First-principles data

Formula	Space group	Case	Functional	Result
BaPtZnIn	R3m	-0.75% uniaxial strain along [0001]	PET-OMAD-S (machine-learned potential)	lowest zone-center optical phonon frequency (negative if imaginary) 59.44 cm⁻¹
Mg3N2	R-3c	-	PBEsol	lowest zone-center optical phonon frequency (negative if imaginary) 220.1 cm⁻¹; average lattice thermal conductivity at 300 K 14.85 W/m-K; κL perpendicular to c at 300 K 14.44 W/m-K; lattice thermal conductivity κL along c at 300 K 15.67 W/m-K; direction-averaged lattice contribution to the thermal conductivity at 300 K with every element isotopically pure 15.50 W/m-K
GaPSSe3	P1	on the lattice of GaAsSSe3	PET-OMat-S+D3(BJ) (machine-learned potential)	lowest zone-center optical phonon frequency (negative if imaginary) 53.31 cm⁻¹
Al7P2As2Sb3	I-4m2	-	PET-MAD-S 1.6 (machine-learned potential)	lowest zone-center optical phonon frequency (negative if imaginary) 48.97 cm⁻¹; average lattice thermal conductivity at 300 K 26.36 W/m-K; κL perpendicular to c at 300 K 32.44 W/m-K; direction-averaged lattice contribution to the thermal conductivity at 300 K with every element isotopically pure 26.69 W/m-K